Calculated properties

monoclinic HfO2 (P21/c), Mg on Hf's site next to interstitial Cu, charge 0, spin 1/2, about C1 symmetry, nucleus: Hf with 7 O at 2.07 to 2.22 Å and 1 Cu at 2.65 Å, 2.65 Å from the atom with the most spin | r2SCAN on HSE06 geometries (remark: hardly checked against measurements for such a metal; the isotropic part lacks core polarization) | isotropic ¹⁷⁷Hf hyperfine coupling a -5.07 MHz | axial ¹⁷⁷Hf hyperfine coupling b (A∥ = a + 2b) -0.28 MHz
elementary step Nb(CH3)3Cl2* → Nb(CH3)2Cl2* + CH3* over the Si termination of NbSi2(10-12) in the presence of preadsorbed hydrogen (9.8 atoms/nm²), surface cell area 1.53 nm² | rev-vdW-DF2 (remark: this method missed its lab check on clean surfaces' barriers; the layer rearranges into a higher form than its reference, and a lower one may exist) | activation barrier from the adsorbed reactant 0.19 eV | energy of the transition state relative to the gas-phase reactant -0.90 eV | energy of the transition state less that on the clean surface, both relative to the gas 0.66 eV
CH3 adsorbed on Si-terminated IrSi(011) (axes b < a < c) precovered with 4.4 PF3 per nm², surface cell area 1.57 nm² | RPBE//rev-vdW-DF2 (remark: the same calculation in rev-vdW-DF2 missed its lab check on clean surfaces) | adsorption energy (negative if bound) -1.71 eV | change in adsorption energy from the clean surface (positive if weaker) 0.59 eV
a-InZnO (In:Zn = 1:2), O atom (neighbours Zn at 1.95 Å (which has 4 O), In at 2.09 Å (6 O), Zn at 2.18 Å (5 O), In at 2.19 Å (5 O)), quenched, defect-free, sample ID 4, 1 eV broadening applied, energy calibrant: measured ZnO peak | r2SCAN with half a core hole (remark: such values missed their lab check; a learned potential made the glass) | onset of the O K-edge absorption (where the cross-section reaches 0.25 Mb) 531.33 eV | centroid of the O K-edge absorption (over 528 to 548 eV) 538.75 eV | peak energy of the O K-edge absorption (1st of 3 peaks) 533.4 eV | peak energy of the O K-edge absorption (2nd of 3 peaks) 536.0 eV | peak energy of the O K-edge absorption (3rd of 3 peaks) 546.1 eV